crystal & symmetry & case & method & remark & result \\
\hline
Mo(110), with half a layer of O in threefold hollows (2×1) & - & surface Mo atom (bonded to O and 10 Mo, and to O and Mo of the adsorbate; 1.3 Å below the adsorbate-free surface's top heavy atom) beside intact adsorbed MoO2Cl2, coverage 0.89 per nm² & r2SCAN ΔSCF on r2SCAN+rVV10 geometries & its lab check passed, but had no case like this; partly dissociated, with a bond stretched by over 18% & Mo 3d5/2 binding energy (referenced to the Fermi level, calibrated to one measured line) 227.93 eV; binding energy offset of the molybdenum 3d5/2 photoemission peak from the substrate's own peak 0.03 eV; initial-state contribution to the substrate-referenced molybdenum 3d5/2 binding-energy shift 0.05 eV; Mo 3d5/2 core-level shift from the substrate line (final-state part only) -0.02 eV \\
N in place of O at the 180° domain wall on (010) in polar orthorhombic (Pca21) HfO2 & - & with the tetragonal pattern reversed and the polar layers in register, which is locally Pbca, at +1% biaxial strain across the polar axis, charge -1, defect at (0.25, 0.25, 0.25) of the non-polar parent's cell, 4-fold O site, one defect per 53 Å² of wall, wall moving with oxygen crossing the cation plane & HSE06 on r2SCAN+rVV10 geometries & not checked against measurements; uncorrected for its images' field, which can attract the wall & barrier to the wall stepping through the defect in the more favorable direction 0.990 eV; migration barrier for the domain-wall step through the defect, harder direction 1.016 eV; highest overall energy barrier for domain-wall motion past the defect in the easier direction 1.063 eV; overall activation energy for the domain wall to cross the defect, harder direction 1.091 eV \\
wurtzite GaN doped with 16.7% Gd on the cation sites & - & (0001) thin film, in-plane biaxial strain -2%, one Ga40Gd8N48 quasirandom supercell, homogeneous ferroelectric switching along the path through the planar h-BN-like configuration & GGA-PBEsol & not checked against measurements & barrier height for polarization switching 503.1 meV per formula unit; energy offset of the reversed-polarization state from the starting state, without dopant migration 5.2 meV per formula unit \\
cubic La4Sb3 & No. 220 & crystal structure from r2SCAN & LAK & without dispersion, so weakly bound layers or chains may lie too far apart & areal ballistic conductance for transport normal to the (001) plane 0.299 ×10¹⁵ S/m²; areal ballistic conductance for transport normal to the (110) plane 0.288 ×10¹⁵ S/m²; areal ballistic conductance for transport normal to the (111) plane 0.291 ×10¹⁵ S/m² \\
Pca2_1 HfO2 (010) slab in vacuum (6 cation layers) & - & c-axis polarization, 1 NH3 added to each side of the slab, in-plane cell area 26 Å² & LDA on r2SCAN+rVV10 geometries & not checked against measurements; sensitive to the arrangement of H & vacuum-level difference ΔE_vac between the two sides (absolute value) 0.01 eV \\
polar dissociation of an isolated WHCl3 molecule to WHCl2⁺ and Cl⁻ by electron impact & - & - & CCSD(T)//ωB97X-D3(BJ) & not checked against measurements & thermochemical threshold at 0 K 8.81 eV \\
Si2N2O & Cmc21 & vacancy of N, net spin 0 μB at charge +1 and 1 μB at charge 0 & DD-r2SCAN & the same atoms are lower as another defect; from an extrapolated curve; such barriers missed their lab check, and real ones can be far lower & classical electron capture barrier at charge +1 from the configuration coordinate diagram 1.48 eV \\
α-quartz SiO2 & P3221 & As on Si's site next to interstitial O, charge -1, C1 symmetry & r²SCAN & - & length of the O–Si bond at the defect center in a supercell of 72 lattice sites with single-k-point sampling 1.678 Å; net μ_spin 0 μ_B \\